First-principles data

compound, symmetry, functional, result
Ga2MgLa3, "P-3m1, No. 164", r²SCAN, bulk resistivity times mean free path along the axis where the product is largest 35.6 ×10⁻¹⁶ Ω m²
ordered SrI0.5Br1.5, "R-3m, No. 166", r2SCAN+rVV10, electron mass m* in the basal (ab) plane 0.61 m₀; electron mass parallel to the c-axis 0.48 m₀
C18H18N2O8, "P-1, No. 2", r2SCAN+rVV10, nearest-neighbour H–O distance 0.99 Å; nearest-neighbour C–H distance 1.08 Å; nearest-neighbour C–O distance 1.22 Å; nearest-neighbour C–N distance 1.34 Å; dNN(C–C) 1.38 Å
CrTeS, "P3m1, No. 156", r2SCAN+rVV10, enthalpy of formation -0.6 eV atom⁻¹
YRhAl4, Cmcm, r²SCAN, shear modulus G 57.5 GPa; elastic modulus (E) 145 GPa; Poisson's ratio σ 0.26; density ρ 4.60 g/cm3; B 99.4 GPa; elastic anisotropy index Aᵁ 0.28
Zn2Au2La3Si4, "Immm, No. 71", r²SCAN, mean atomic volume 21 Å³/atom
Cs2SrCd2Te4, C2/m, r2SCAN+rVV10, ⟨q_Bader⟩(Cs) 0.77 e; ⟨q_Bader⟩(Sr) 1.47 e; ⟨q_Bader⟩(Cd) 0.54 e; ⟨q_Bader⟩(Te) -1.03 e
RhZrLa, "P4/nmm, No. 129", r²SCAN, "ε″ (interband, 0.5 eV) 40; ε″ (interband, 0.75 eV) 20; ε″ (interband, 1 eV) 16; ε″ (interband, 1.25 eV) 23; ε″ (interband, 1.5 eV) 25; ε″ (interband, 2 eV) 16"